Computed values

wurtzite aluminum nitride in P63mc, pair made of Ga substituting for Al and Zn substituting for Al, charge +1, spin 1, about Cs symmetry, nucleus: Al with 4 N at 1.87 to 1.91 Å, 1.91 Å from the atom with the most spin, mean of 2 alike by DD-PBE0 on HSE06 geometries => e²qQ/h of ²⁷Al 4.82 MHz, spin density integrated over the atom's Voronoi cell -0.003 electrons
α-alumina in R-3c, pair made of C substituting for Al and Zn substituting for Al, charge +1, spin 1/2, about C1 symmetry, nucleus: Al with 6 O at 1.83 to 1.99 Å, 1.83 Å from the atom with the most spin by PBEsol on HSE06 geometries => e²qQ/h of ²⁷Al -4.34 MHz, spin density integrated over the atom's Voronoi cell -0.004 electrons